Calculated properties

| Crystal | Space group | System | Functional | Total magnetic moment per atom [μB per atom] |
|---|---|---|---|---|
| tetragonal ordered Ti₄Mo₀.₅W₀.₅Co₃ | I4/mmm | on the lattice of Ti8MoWRh6 | PBEsol | 0.1 |
| FeS6F2 | P-1 | spins ferromagnetic | r2SCAN+rVV10 | 0.4 |